Computed values

the reaction Al(CH3)3Cl* → Al(CH3)3* + Cl* on Al-terminated Al3Ta(110) precovered with 8.6 C per nm², 1.4 nm² cell by rev-vdW-DF2 (remark: the layer has a lower arrangement that the search missed; the surface itself rearranges; counts from the reactant's rearranged layer; may include a further rebuilding of the surface) → Al-Cl distance in the transition state (breaking bond) 3.51 Å, magnitude of the transition state's imaginary frequency (rigid slab) 42 cm-1, zero-point correction to the forward barrier -0.05 eV